Computed values

crystal  space group  system  method  theoretical band gap [eV]
SrLaCu2Sb2  P-3m1, No. 164  (11-20) surface, 6.6-Å-thick slab  DFT-r2SCAN  0.00
HfTiTaPd  P4mm, No. 99  (1 1 0) surface, 6.8-Å-thick slab  DFT-HSE06  0.00